With HSE06 on r2SCAN+rVV10 geometries, we obtain for a vacuum-separated ZrO₂ (001) slab containing 8 cation planes and constructed from the non-centrosymmetric orthorhombic structure (space group Pca2_1) (polar axis c, with 2 H2O taken up on each face per 27 Å² cell, faces named by its polarization as cut) (remark: not checked against measurements; the film left that phase as it relaxed, and what it became depends on the search) an excess energy per surface area (mean of both faces, relative to the crystal and free H2O at 0 K) of -0.203 J/m² and an energy relative to the bulk monoclinic (P21/c) phase and free H2O at 0 K of 20.4 meV per cation.
Calculations on a free-standing HfO₂ slab (parent phase: tetragonal P42/nmc, orientation: (001), cation layers: 4) (indexed on a 3.6 × 3.6 × 5.2 Å cell, with 2 × (O replaced by 2 F) on each face per 25 Å² cell) with r2SCAN+rVV10 (remark: not checked against measurements; the film left that phase as it relaxed, and what it became depends on the search) yield an excess energy per surface area (mean of both faces, relative to the crystal and free HF and H2O at 0 K) of -1.466 J/m² and an energy relative to the bulk monoclinic (P21/c) phase and free HF and H2O at 0 K of -453.9 meV per cation.